A Na-for-Ba substitution (9-fold site) in Ba₄Zr₃O₁₀ in I4/mmm (1-in-8 replacement) was studied in GGA-PBEsol (remark: doubtful: the moment doesn't fit the electron count, so bands are partly filled on this k-mesh), where its net spin magnetization integrated over the cell equals 0.663 Bohr magnetons and its maximum spin magnetic moment on a single atom equals 0.060 Bohr magnetons.

Within vdW-DF2, a Cd-for-Cr substitution in MnCrF₅ in C2/c (x_Cd = 16.7%) is found to have a net spin magnetization integrated over the cell of 44 Bohr magnetons and a maximum spin magnetic moment on a single atom of 4.480 Bohr magnetons.

Within r²SCAN, the neutral In vacancy in Mn₂Pd₄InSn in R3̄m (32-atom supercell) (remark: doubtful) is found to have a net spin magnetization integrated over the cell of 35.17 Bohr magnetons.

A Ti-for-Sc substitution (site 2 of 2) in Sc₂BiSbTe₆ in P1 (1-in-6 replacement) was studied in r²SCAN+rVV10, where its net spin magnetization integrated over the cell equals 1 Bohr magnetons and its maximum spin magnetic moment on a single atom equals 0.936 Bohr magnetons.

Within r²SCAN, a N-for-O substitution in BeCdO₂ in I4̄2d (x_N = 3.12%) is found to have a net spin magnetization integrated over the cell of 1 Bohr magnetons and a maximum spin magnetic moment on a single atom of 0.536 Bohr magnetons.

Neutral H at an interstitial site in hexagonal Pu₂O₃ (30-atom supercell) was studied in PBEsol+U, where its net spin magnetization integrated over the cell equals 59 Bohr magnetons and its maximum spin magnetic moment on a single atom equals 4.218 Bohr magnetons.

Within r²SCAN+rVV10, Bi substituting for Cu in orthorhombic CuGeO3 in Pmma (1 in 6) (remark: not the ground state; doubtful: two programs disagree under rVV10) is found to have a net spin magnetization integrated over the cell of 4 Bohr magnetons and a maximum spin magnetic moment on a single atom of 0.657 Bohr magnetons.

Li substituting for Mg in MgGa2Se2Te2 in C2 (1 in 5) was studied in BEEF-vdW (remark: doubtful: the moment doesn't fit the electron count, so bands are partly filled on this k-mesh), where its net spin magnetization integrated over the cell equals 0.688 Bohr magnetons and its maximum spin magnetic moment on a single atom equals 0.081 Bohr magnetons.

Within r²SCAN, a neutral In vacancy (site 3 of 3) in In3GaAl4As8 in Cm (32-atom cell) is found to have a net spin magnetization integrated over the cell of 1.094 Bohr magnetons and a maximum spin magnetic moment on a single atom of 0.367 Bohr magnetons.

The neutral Y vacancy in YFeGe₂ in R3̄m (32-atom supercell) was studied in N12 (remark: not the ground state; doubtful), where its net spin magnetization integrated over the cell equals 9.444 Bohr magnetons.

A Ru-for-Cd substitution in CdAs₂ in I4₁22 (1-in-8 replacement) was studied in PBEsol+SOC, where its net spin magnetization integrated over the cell equals 1.911 Bohr magnetons, its maximum spin magnetic moment on a single atom equals 1.108 Bohr magnetons and its maximum absolute m_orb over all atomic sites equals 0.180 Bohr magnetons.

A neutral S vacancy in USiS in P4/nmm (24-atom cell) was studied in HISS, where its net spin magnetization integrated over the cell equals 17.88 Bohr magnetons and its maximum spin magnetic moment on a single atom equals 1.910 Bohr magnetons.

Within r²SCAN, a Se-for-Al substitution in YAlO₃ in Pnma (1-in-8 replacement) is found to have a net spin magnetization integrated over the cell of 1 Bohr magnetons and a maximum spin magnetic moment on a single atom of 0.337 Bohr magnetons.

A Cu-for-Ti substitution in geikielite (MgTiO₃) in R3̄ (x_Cu = 25%) was studied in AK13, where its net spin magnetization integrated over the cell equals 1 Bohr magnetons and its maximum spin magnetic moment on a single atom equals 0.454 Bohr magnetons.

Within rVV10, a S-for-I substitution in CaI₂ in R3̄m (1-in-24 replacement) is found to have a net spin magnetization integrated over the cell of 1 Bohr magnetons.

The neutral Sr vacancy (site 2 of 2) in Sr₃Al₂MoO₉ in P3̄m1 (45-atom supercell) was studied in GGA-PBEsol, where its net spin magnetization integrated over the cell equals 2 Bohr magnetons and its maximum spin magnetic moment on a single atom equals 0.222 Bohr magnetons.

Re substituting for Nb in B-Nb2O5 in C2/c (1 in 8) was studied in r²SCAN, where its net spin magnetization integrated over the cell equals 2 Bohr magnetons.

Se substituting for Cl (next to 6 Cs) in Cs3Ag2Cl3Br2 in Fmmm (1 in 9) was studied in vdW-DF2, where its net spin magnetization integrated over the cell equals 0.945 Bohr magnetons.

Within r²SCAN, neutral Mn on the Sn site in ZnMn₂SnO₆ in R3 (40-atom supercell) is found to have a net spin magnetization integrated over the cell of 35 Bohr magnetons and a maximum spin magnetic moment on a single atom of 4.149 Bohr magnetons.

Within vdW-DF-cx, an As-for-Se substitution in YSeF in P6̄m2 (x_As = 5.56%) is found to have a net spin magnetization integrated over the cell of 1 Bohr magnetons and a maximum spin magnetic moment on a single atom of 0.434 Bohr magnetons.

A Bi-for-Ca substitution in orthorhombic CaCl₂ in Pnnm (1-in-8 replacement) was studied in DFT-LDA, where its net spin magnetization integrated over the cell equals 1 Bohr magnetons and its maximum spin magnetic moment on a single atom equals 0.875 Bohr magnetons.

A Sb-for-S substitution (6-fold site) in Mg₆ZrS₈ in I4/mmm (1-in-16 replacement) was studied in r²SCAN (remark: doubtful), where its net spin magnetization integrated over the cell equals 0.352 Bohr magnetons and its maximum spin magnetic moment on a single atom equals 0.095 Bohr magnetons.

Within r²SCAN, a neutral Mg-on-Hf antisite in MgZnHfO4 in Imma (28-atom cell) is found to have a net spin magnetization integrated over the cell of 1.999 Bohr magnetons and a maximum spin magnetic moment on a single atom of 0.290 Bohr magnetons.

Within optB88-vdW, Na substituting for Mg (site 1 of 2) in CsMgH3 in R-3m (8.33% Na) (remark: doubtful) is found to have a net spin magnetization integrated over the cell of 0.343 Bohr magnetons and a maximum spin magnetic moment on a single atom of 0.032 Bohr magnetons.

The neutral Ta vacancy (next to 12 Fe, 3 Mg and 1 Ta) in MgTa₃Fe₈ in P3m1 (36-atom supercell) was studied in GGA-PBEsol (remark: doubtful: the cells may be in different spin or electronic states, so their differences needn't come from the stated change), where its net spin magnetization integrated over the cell equals 16.21 Bohr magnetons.

An As-for-O substitution (site 2 of 3) in Ca₃MgO₄ in Pmmm (1-in-16 replacement) was studied in DFT-LDA, where its net spin magnetization integrated over the cell equals 1 Bohr magnetons and its maximum spin magnetic moment on a single atom equals 0.590 Bohr magnetons.

Within vdW-DF2, a Cl-for-S substitution (3-fold site) in a sheet of ZrS₃ (x_Cl = 4.17%) (remark: doubtful) is found to have a net spin magnetization integrated over the cell of 0.333 Bohr magnetons and a maximum spin magnetic moment on a single atom of 0.133 Bohr magnetons.

A neutral F vacancy in KBrF4 in I4/mcm (24-atom cell) was studied in r²SCAN, where its net spin magnetization integrated over the cell equals 1 Bohr magnetons and its maximum spin magnetic moment on a single atom equals 0.357 Bohr magnetons.

The neutral Cd vacancy (site 3 of 3) in Cd₃HgTe₄ in P3m1 (32-atom supercell) was studied in GGA-PBEsol (remark: doubtful), where its net spin magnetization integrated over the cell equals 0.488 Bohr magnetons and its maximum spin magnetic moment on a single atom equals 0.061 Bohr magnetons.

Within GGA-PBEsol, the neutral Br vacancy (site 2 of 2) in CsK₂Br₃ in Immm (30-atom supercell) (remark: doubtful: the moment doesn't fit the electron count, so bands are partly filled on this k-mesh) is found to have a net spin magnetization integrated over the cell of 0.750 Bohr magnetons and a maximum spin magnetic moment on a single atom of 0.006 Bohr magnetons.

Within GGA-PBEsol, a Fe-for-Ta substitution (site 1 of 2) in beta-BiTaO₄ (1-in-4 replacement) (remark: doubtful: the cell isn't fully relaxed) is found to have a net spin magnetization integrated over the cell of 3 Bohr magnetons and a maximum spin magnetic moment on a single atom of 2.018 Bohr magnetons.

A Sr-for-Ba substitution in tetragonal Ba₂CoSi₂O₇ (x_Sr = 12.5%) was studied in GGA-PBEsol, where its net spin magnetization integrated over the cell equals 12 Bohr magnetons and its maximum spin magnetic moment on a single atom equals 2.444 Bohr magnetons.